Simulation summary

[r²SCAN] Ba2ZnN2 (I4/mmm) (remark: doubtful): heat of formation = -0.64 eV atom⁻¹
[mBJ] NaInSe2 (R-3m): computed lowest direct bandgap = 2.331 eV